Calculated properties

When [TeCl<sub>4</sub>(H<sub>2</sub>O)<sub>2</sub>](aq) (S = 0 state in an octahedral environment) is calculated with B3LYP-D4/C-PCM with no outer waters, the length of the shortest Te–Cl bond is 2.417 Å, the greatest distance from Te to a bonded Cl atom is 2.571 Å, the shortest Te–OH2 bond length is 2.572 Å and the longest Te–water bond distance is 2.590 Å.